DFT results

formula	space group	system	theory	strain energy [meV atom⁻¹]	applied uniaxial stress (σ > 0 for tension) [GPa]
Hf<sub>2</sub>ZrCN<sub>2</sub>	#164	[0001] axis strained uniaxially by +2%	PET-OMat-S (machine-learned potential)	4.815	6.436